First-principles data

DFT (PBEsol) predicts that HgCd3S2Te2 (R3m, no. 160) has a volume per atom of 29.3 Å³ per atom. SevenNet-0 (machine-learned potential) predicts that strontium bismuth oxide (Sr2Bi2O7) (Imma, no. 74) has a volume per atom of 15.8 Å³ per atom.